IrCu3 (P63/mmc)
functional: GGA-PBEsol
DOS within ~0.4 eV of EF: 0.910 states/eV per atom

Mn3FeNi12 (Cmmm), neutral H interstitial, 32-atom cell
functional: r2SCAN+rVV10
DOS within ~0.4 eV of EF: 0.494 states/eV per atom
electron spin polarization in an energy window around EF: -34.46 %
total magnetic moment per cell: 44.18 Bohr magnetons
largest on-site spin moment: 3.628 Bohr magnetons

Ta4NbMo2C7 (Cm, monoclinic), point defect W_{Mo} (site 1 of 2), sublattice concentration 1/6
functional: MS-PBEl
DOS within ~0.4 eV of EF: 0.369 states/eV per atom

InGa7 (I4/mmm)
functional: r²SCAN
DOS within ~0.4 eV of EF: 0.378 states/eV per atom

Ti5Si3O (P63/mcm)
functional: GGA-PBEsol
DOS within ~0.4 eV of EF: 0.539 states/eV per atom

Zr4SnC2Sb (P-6m2, hexagonal), neutral point defect v_{Zr} (site 1 of 2), simulation box of 32 atoms
functional: GGA-PBEsol
DOS within ~0.4 eV of EF: 0.387 states/eV per atom

In3Se4, sheet
functional: r2SCAN+SOC
DOS within ~0.4 eV of EF: 0.175 states/eV per atom

In3GaN2As2 (Amm2), Si substituting for Ga, 1 in 4
functional: HSE
DOS within ~0.4 eV of EF: 0.083 states/eV per atom